Computed values

Ni6CrO8 [P-4m2] by r²SCAN+U+rVV10 -> mass per unit volume 6.13 g/cm3, E_hull (compound itself excluded from the hull) 121 meV per atom, D(EF) 0.30 per eV per atom
beta-BiNbO4 by r²SCAN -> mass per unit volume 7.36 g/cm3, E_hull (compound itself excluded from the hull) 8 meV per atom, cohesive energy 5.64 eV/atom; vs experiment: BiNbO4 (phase not stated): density = 7.297 g/cm³ (from XRD lattice parameters)
ZnSi4C4 [P-3m1] by r²SCAN -> mass per unit volume 3.61 g/cm3, E_hull (compound itself excluded from the hull) 189 meV per atom, cohesive energy 5.70 eV/atom, D(EF) 0.02 per eV per atom
Sc3SeS3 [Cm] by r²SCAN -> mass per unit volume 3.49 g/cm3, E_hull (compound itself excluded from the hull) 47 meV per atom, cohesive energy 5.45 eV/atom, D(EF) 0.37 per eV per atom
ordered Mg0.25Cd0.25Zn0.5Te [Cm] by r²SCAN+rVV10 -> mass per unit volume 5.18 g/cm3, E_hull (compound itself excluded from the hull) 22 meV per atom, cohesive energy 2.68 eV/atom
LiMg2Nb3B12 [P6/mmm] by r²SCAN -> mass per unit volume 4.57 g/cm3, E_hull (compound itself excluded from the hull) 7 meV per atom, cohesive energy 6.00 eV/atom, D(EF) 0.19 per eV per atom
TiW18O38 [P3] by r²SCAN+U -> mass per unit volume 10.54 g/cm3
Sr3ON4 [I4/mmm] by r²SCAN+rVV10 -> mass per unit volume 4.39 g/cm3, E_hull (compound itself excluded from the hull) 86 meV per atom, cohesive energy 4.71 eV/atom
K2In2BiSb [P4/nmm] by r²SCAN+rVV10 -> mass per unit volume 4.85 g/cm3, E_hull (compound itself excluded from the hull) 71 meV per atom, cohesive energy 2.47 eV/atom, D(EF) 0.27 per eV per atom
CuZn2AlTe4 [I-4] by r²SCAN -> mass per unit volume 5.43 g/cm3, E_hull (compound itself excluded from the hull) 1 meV per atom, cohesive energy 2.93 eV/atom
Lu4Cu3ZnSn4 [P3m1] by r²SCAN -> mass per unit volume 9.61 g/cm3, E_hull (compound itself excluded from the hull) 32 meV per atom, cohesive energy 4.19 eV/atom, D(EF) 0.26 per eV per atom
Sr4SnTe5 [P-3m1] by r²SCAN+rVV10 -> mass per unit volume 5.07 g/cm3, cohesive energy 4.02 eV/atom
CaCu2Si2 [I4/mmm] by r²SCAN -> mass per unit volume 4.62 g/cm3, E_hull (compound itself excluded from the hull) -35 meV per atom, cohesive energy 4.27 eV/atom, D(EF) 0.29 per eV per atom
Li4Ag2PoTe2 [P-3m1] by r²SCAN+D4 -> mass per unit volume 5.36 g/cm3
cubic perovskite SrFeO3 [Pm-3m] by r²SCAN -> mass per unit volume 5.66 g/cm3, E_hull (compound itself excluded from the hull) -16 meV per atom, cohesive energy 5.28 eV/atom, D(EF) 0.17 per eV per atom; vs experiment: density = 5.488 g/cm³ (perovskite, from unit-cell volume)
ilmenite-type MnGeO3 [R-3] by r²SCAN+U -> mass per unit volume 5.57 g/cm3, E_hull (compound itself excluded from the hull) -11 meV per atom; vs experiment: MnGeO3 (orthopyroxene, Pbca): density = 4.777 g/cm³ (calculated from lattice constants, X-ray diffraction)